Computed values

Crystal & Symmetry & Case & Method & Surface energy γ [J m-2] \\
\hline
NaTcO3 & P21/m & (11-1) surface & r²SCAN & 0.74 \\
tetragonal BaSrZrTiN$_4$ & P4mm, No. 99 & (110) slab & r²SCAN & 1.27 \\
orthorhombic intermetallic TaPd$_2$ & Cmcm, No. 63 & (001) slab & r²SCAN & 1.95 \\
monoclinic Cs$_2$TiW$_2$TeO$_{12}$ & C2/m, No. 12 & (11$\bar{2}$) slab & r²SCAN & 0.80 \\